We ran LAK on r2SCAN geometries on an O atom (neighbours Ga at 1.84 Å (which has 4 O), Ga at 1.87 Å (4 O), Zn at 2.00 Å (4 O); 2.7 Å from the defect) at an O vacancy holding one H (charge -1; as H on metal; the missing O was bonded to 1 In, 1 Ga and 1 Zn; nearest metals Zn at 1.8 Å, In at 2.4 Å, Ga at 2.8 Å, In at 2.9 Å and Zn at 3.0 Å) in amorphous InGaZnO4 of low density (5.53 g/cm³) (remark: such values missed their lab check; a learned potential made the glass; metals trap two of the electrons, and in HSE06 such forms are almost never as stable as charge +1; includes a lasting rearrangement of the glass) and found that its quadrupole coupling C_Q of ¹⁷O is 5.70 MHz and its field-gradient asymmetry η is 0.27.